crystal, case, method, remark, result
"InGaZnO4 (amorphous, low density, 5.53 g/cm³)", "O atom (bonded to 3 In and 1 Ga; 3.37 Å from the defect) at an O vacancy (charge 0; the missing O was bonded to 3 In and 1 Ga; nearest metals In at 1.5 Å, Ga at 1.8 Å, In at 2.6 Å, In at 2.7 Å and Ga at 3.2 Å)", DFT (r2SCAN), such values missed their lab check; a learned potential made the glass; includes a lasting rearrangement of the glass, C_Q(¹⁷O) -2.23 MHz; EFG asymmetry parameter η 0.36
amorphous In-Ga-Zn oxide (In:Ga:Zn = 4:2:3), "O atom (bonded to 2 Ga and 1 Zn; 3.93 Å from the defect) at interstitial H (charge -1; as a hydroxyl; nearest metals Ga at 2.4 Å, Zn at 2.6 Å, Zn at 2.8 Å, In at 2.9 Å and Ga at 3.0 Å)", LAK on r²SCAN geometries, "such values missed their lab check; a learned potential made the glass; metals trap two of the electrons, and in HSE06 such forms are almost never as stable as charge +1", C_Q(¹⁷O) 4.08 MHz
Si(001)-(2×1)-H surface with SB steps (unrebonded), "reaction Si2H6(g) + H* → Si2H5* + H2(g) (exchange with a surface group; the molecule's Si atom gives one of its own H atoms to the leaving group, and takes the surface's) at a surface Si atom at a step's edge, A = 4.73 nm² per surface cell", r²SCAN+rVV10, -, transition-state interatomic distance of the Si–Si bond made in the reaction 3.61 Å; TS distance between the Si and H atoms that become bonded 2.75 Å; transition-state interatomic distance of the H–H bond made in the reaction 1.10 Å; length of the shortest of 3 scissile Si–H bonds in the TS geometry 1.50 Å; length of the longest of 3 scissile Si–H bonds in the TS geometry 1.64 Å; lower bound on the imaginary frequency of the transition state 881 cm-1
free pair of neutral rhodium and iridium atoms, "b = 0 trajectory on the lowest electronic state found, as a function of relative translational energy", scalar-relativistic r²SCAN, not checked against measurements, classical turning point at 300 eV 0.960 Å; classical turning point at 1000 eV 0.732 Å; classical turning point at 3000 eV 0.539 Å
3-layer stack of α-In2Se3 (fourfold side down) in AbBcA CbBaC AbBcA stacking, "stacking listed bottom to top, anions in uppercase", rev-vdW-DF2 with spin-orbit coupling, "not checked against measurements; rough, as the gap is nearly or fully closed", fraction of the CBM state localized on layer 2 from the bottom 4 %; fraction of the CBM state localized on layer 3 from the bottom 63 %
gaseous Si(nPr)(NMe2)3, -, PBE0-D3(BJ), -, "dipole moment μ 0.29 D; HOMO energy, E_HOMO -5.72 eV; calculated E_gap (HOMO-LUMO) 5.46 eV; ZPE correction to the electronic energy 901.8 kJ mol⁻¹; entropy at 298 K and standard pressure 580 J/(mol K); harmonic ν̃ of the most intense IR band 1021 cm-1"
non-crystalline In–Ga–Zn oxide with [In]:[Ga]:[Zn] = 1:2:1, "O atom (bonded to 1 In and 2 Ga; 2.95 Å from the defect) at an O vacancy (charge 0; the missing O was bonded to 1 In, 1 Ga and 1 Zn; nearest metals Ga at 1.6 Å, Zn at 1.8 Å, In at 2.0 Å, Zn at 3.4 Å and Ga at 3.5 Å)", DFT (r2SCAN), such values missed their lab check; a learned potential made the glass, C_Q(¹⁷O) 4.94 MHz; EFG asymmetry parameter η 0.54
a 5-atom Ag cluster on bare GaAs(110), unreacted with the surface, rev-vdW-DF2, the same calculation in r2SCAN+rVV10 missed its lab check; the flat form isn't level, energy of the heaped or upright form less the flat-lying form 0.29 eV
decomposition of adsorbed Co(CH2CHCH2)(CO)3 to adsorbed Co(CH2CHCH2)(CO)2 and adsorbed CO on Co/Si-terminated CoSi(100), -, optB88-vdW//rev-vdW-DF2, this method puts whole depositions too far uphill, ΔE_rxn (species adsorbed separately) -1.92 eV
heavily doped InP (F-43m) with 3.7% substitution of P by Te ([Te] = 7.3×10²⁰ cm⁻³), "neutral dopants in a periodic supercell, lattice constants fixed at the undoped r2SCAN+rVV10 values, without SOC", DFT (r2SCAN), not checked against measurements, "VBM shift upon doping, with host-core alignment -0.049 eV; VBM spectral weight 99 %; projection of the VBM state onto Te 3.3 %; conduction-band shift ΔEc relative to the undoped crystal, aligned at the host cores -0.032 eV; spectral weight retained by the conduction band edge 98 %; projection of the CBM state onto Te 0.8 %"
elementary step *NH3 + *F → *NH2 + *HF on the Si-terminated (011) surface of PtSi (b < a < c setting), -, r²SCAN+rVV10//rev-vdW-DF2, not checked against measurements, ΔE_rxn (species adsorbed separately) 1.84 eV
beta-Ga2O3, "Ni on the Ga site (Ni(Ga)), octahedral Ga site, charge -1, 2 unpaired electrons, no free-carrier scattering, 1e20 defects/cm³, axes b < c < a", HSE06 (partly with r²SCAN force constants) + T-matrix and Boltzmann transport, the same calculation in r2SCAN missed its lab check on dopants that give free carriers; the defect's scattering is probably a little low; leaves out scattering by the defect's spin or reorientation, lattice thermal conductivity κ_lat in the [100] direction at 300 K 12.0 W/(m K); κL along b at 300 K 19.3 W/(m K); lattice contribution to the thermal conductivity normal to both the a and b axes at 300 K 16.2 W/(m K)